Calculated properties

subsurface interstitial H under the stepped Ru(10-15) surface, 1.0 H atoms/nm², most stable site 2.15 to 4.3 Å deep by RPBE on rescaled rev-vdW-DF2 geometries (remark: the same calculation in rev-vdW-DF2 missed its lab check on pure metals) => dissolution energy of hydrogen (reference: 0.5 H₂ gas, negative means exothermic) 0.45 eV, E_rel with respect to H_ads 0.98 eV
subsurface interstitial F under the Al/Sc-terminated Al3Sc(111) surface, 1.1 F atoms/nm², most stable site up to 2.15 Å deep by r2SCAN+rVV10 on rescaled rev-vdW-DF2 geometries (remark: the same calculation in rev-vdW-DF2 missed its lab check on pure metals) => F absorption energy relative to gas-phase HF − ½ H₂ (negative = exothermic) 0.11 eV, E_rel with respect to F_ads 2.04 eV
H absorbed interstitially just under the Si-terminated NiSi₂(111) surface, 2.0 H nm⁻², minimum-energy subsurface site no deeper than 2.58 Å by RPBE on rescaled rev-vdW-DF2 geometries (remark: the same calculation in rev-vdW-DF2 missed its lab check on pure metals) => dissolution energy of hydrogen (reference: 0.5 H₂ gas, negative means exothermic) 1.20 eV, E_rel with respect to H_ads 1.42 eV
interstitial fluorine impurity just beneath the (111) face of copper, 2.0 F atoms/nm², lowest-energy site 2.15–4.3 Å below the surface by rev-vdW-DF2 (remark: this method missed its lab check on pure metals) => F absorption energy relative to gas-phase HF − ½ H₂ (negative = exothermic) 2.75 eV, E_rel with respect to F_ads 3.04 eV
subsurface interstitial N under the stepped Ir(211) surface, 1.4 N atoms/nm², most stable site 2.15 to 4.3 Å deep by r2SCAN+rVV10 on rescaled rev-vdW-DF2 geometries (remark: the same calculation in rev-vdW-DF2 missed its lab check on pure metals) => nitrogen absorption energy (gas reference: NH₃ minus 3/2 H₂, negative for exothermic uptake) 3.69 eV, E_rel with respect to N_ads 3.42 eV